formula  space group  functional  mh* along b [m₀]  mh* along c [m₀]
Lu2O2(SO4)  C2/c  DFT-r2SCAN  1.4  2.0